Calculated properties

crystal & space group & system & method & remark & result \\
\hline
tetragonal SiGe & #115 & neutral Ge-site vacancy (next to 2 Ge and 2 Si), supercell size: 64 atoms & HSE06 & doubtful & M$_{tot}$ per cell 2 Bohr magnetons \\
PbC4O4 & I41/amd & neutral C vacancy (3-fold site), 36-atom cell & mBEEF & - & M$_{tot}$ per cell 2 Bohr magnetons; highest spin magnetic moment among all atomic sites 0.833 Bohr magnetons \\
triclinic SnC$_{2}$N$_{2}$S$_{2}$ & #2 & As substitutional on S (site 1 of 2), sublattice concentration 1/8 & r²SCAN+rVV10 & - & M$_{tot}$ per cell 1 Bohr magnetons; highest spin magnetic moment among all atomic sites 0.185 Bohr magnetons \\
tetragonal Cs$_{2}$AgF$_{5}$ & #123 & Ba substitutional on Cs, 25% Ba-doped & TM & doubtful: the moment doesn't fit the electron count, so bands are partly filled on this k-mesh & M$_{tot}$ per cell 2.5 Bohr magnetons; highest spin magnetic moment among all atomic sites 0.616 Bohr magnetons \\
double perovskite NaLa$_{2}$RuO$_{6}$ & - & Re substitutional on Ru, sublattice concentration 1/4 & optB88-vdW & not the ground state & M$_{tot}$ per cell 7 Bohr magnetons; highest spin magnetic moment among all atomic sites 1.693 Bohr magnetons \\
hexagonal La$_{3}$NiInS$_{7}$ & #173 & Cl substitutional on S (site 1 of 3), sublattice concentration 1/14 & GAM & not the ground state & M$_{tot}$ per cell 3 Bohr magnetons; highest spin magnetic moment among all atomic sites 1.068 Bohr magnetons \\
ZnTe & P6422 & Co substituting for Zn, 1 in 12 & r²SCAN+rVV10 & - & M$_{tot}$ per cell 3 Bohr magnetons; highest spin magnetic moment among all atomic sites 2.369 Bohr magnetons \\
monoclinic CdZn$_{3}$Se$_{4}$ & #8 & Cu substitutional on Cd, sublattice concentration 1/4 & r2SCAN & doubtful: the moment doesn't fit the electron count, so bands are partly filled on this k-mesh & M$_{tot}$ per cell 0.777 Bohr magnetons; highest spin magnetic moment among all atomic sites 0.270 Bohr magnetons \\
cubic perovskite strontium metasilicate & - & Ir substitutional on Si, sublattice concentration 1/8 & PBEsol & - & M$_{tot}$ per cell 1 Bohr magnetons \\
β-magnesium molybdate & - & P substitutional on Mg (site 2 of 2), sublattice concentration 1/4 & r2SCAN & - & M$_{tot}$ per cell 1 Bohr magnetons; highest spin magnetic moment among all atomic sites 0.225 Bohr magnetons \\
Zr3GeO8 & I-42m & Mo substituting for Zr (8-fold site), 1 in 6 & TASK & - & M$_{tot}$ per cell 2.002 Bohr magnetons; highest spin magnetic moment among all atomic sites 1.813 Bohr magnetons \\
monoclinic Cd$_{3}$HgSe$_{2}$Te$_{2}$ & #6 & Sb substitutional on Se (next to 3 Cd and 1 Hg), sublattice concentration 1/8 & r2SCAN & doubtful & M$_{tot}$ per cell 0.445 Bohr magnetons; highest spin magnetic moment among all atomic sites 0.108 Bohr magnetons \\